Simulation summary

Within r2SCAN+D3(BJ), Al₂Mg₂S₂Se₃ (No. 164) (uniaxial strain ε = -3% along [11̄00]) (remark: without LO-TO splitting) is found to have a highest phonon wavenumber at q = 0 (without LO–TO splitting) of 587 1/cm.

Within GGA-PBEsol, TiMoNi (I4mm) is found to have a bulk resistivity at room temperature of 28.0 μΩ cm.